First-principles data

| compound | functional | volume [Å³ per atom] |
|---|---|---|
| LiNbO3-type zinc metastannate | DFT (PBEsol) | 11.2 |